Simulation summary

yttrium molybdenum carbide (Y₃MoC₃) in Cmcm, neutral yttrium-on-molybdenum antisite defect, 28-site supercell, all Δμ = 0 relative to the elemental phases | HSE06 (remark: doubtful: it includes the strain energy of another functional's geometry) | formation enthalpy 2.41 eV
MgCdSTe in R3m, (11-20) facet, 8.6 Å thin film | HSE06 | calculated minimum direct band gap 2.526 eV
A15 Nb₃Au, gallium at the gold position, 1/8 substitution | HSE06 | N(E) within ~0.4 eV of EF 0.892 states/eV per atom
barium yttrium nickel oxide (BaY₂NiO₅) in Immm, (100) facet, 5.6 Å thin film | HISS (remark: not the ground state) | E_vac − E_VBM 5.23 eV